formula  space group  system  theory  remark  defect formation energy at mid-gap [eV]  favoured charge state with the Fermi energy at the middle of the band gap [e]
InAlP2  P-4m2  Pb on In's site, with the pure elements as reservoirs  r2SCAN with HSE06 band edges  not checked against measurements  1.58  1